Simulation summary

Within LDA, single-layer SnS-type Pb2STe with upper Pb/S and lower Pb/Te atoms (optimized from a polar starting geometry) (remark: not checked against measurements) is found to have a metal-ion effective charge averaged over its polar off-centering of 4.4 e.